| Formula | Symmetry | Case | Theory | Calculated band-gap energy [eV] |
|---|---|---|---|---|
| orthorhombic TiW2MoSi8 | Cmmm, #65 | - | r2SCAN+SOC | 0.0 |
| tetragonal Ir5ZnAl4 | P4/mmm, #123 | - | LDA | 0.0 |
| tetragonal ordered Mg0.5Cd0.5Te | P-4m2, #115 | at 1.5 GPa | M05 | 3.5 |
| PdAuAgIn | Pmmm | - | HSEsol+SOC | 0.0 |